Compound & Case & Functional & Remark & Result \\
\hline
Re(0001) + 3.8 Cl nm⁻² (terrace) & etch step *ReCl4 + *Cl → ReCl5(g) (the Re is an adatom, and takes Cl from the terrace), lateral cell area of 1.05 nm² & r2SCAN+rVV10 & - & rhenium-chlorine distance in the transition-state geometry, for the bond that forms 3.21 Å; Re-Cl distance at the transition state, a bond that the reaction breaks, shorter of two 3.28 Å; Re–Cl distance at the saddle point, longer of two bonds broken by the reaction 4.32 Å; lower bound on the barrier's imaginary frequency along the reaction coordinate at the transition state 116 cm⁻¹ \\
gaseous VF4 & name: vanadium tetrafluoride & ωB97M-V//ωB97X-D3(BJ) & not checked against measurements; unsure, as CCSD(T) disagrees; a structure keeps a stray imaginary mode & IE_v 11.20 eV \\
amorphous SiO2 slab with an areal density of 4.1 OH per nm² & etch step (*O)2SiF2 + HF(g) → (*O)SiF3 + *OH (HF breaking the Si-O back bond, with a neighbouring group of the surface as the proton's relay), initial Si site coordination: 2 F at 1.58/1.58 Å + 2 O at 1.59/1.61 Å, A_cell = 1.45 nm² & r2SCAN+rVV10 & not checked against measurements; one patch of a glass that a learned potential made; one site of one small amorphous model; the surface is metastable, as it has a lower form & adsorption energy E_ads prior to reaction, with negative values for exothermic adsorption -0.64 eV \\
glassy InGaZnO4 & O atom (bonded to 1 In and 3 Ga; 2.75 Å from the defect) at an O vacancy holding one H (charge -1; as H on metal; the missing O was bonded to 1 In, 1 Ga and 1 Zn; nearest metals In at 1.9 Å, Ga at 2.1 Å, Zn at 2.1 Å, Ga at 2.8 Å and Ga at 3.2 Å) & r2SCAN & such values missed their lab check; a learned potential made the glass; it may ionize in a larger cell; metals trap two of the electrons, and in HSE06 such forms are almost never as stable as charge +1 & ¹⁷O C_Q 2.53 MHz; quadrupole asymmetry parameter η 0.41 \\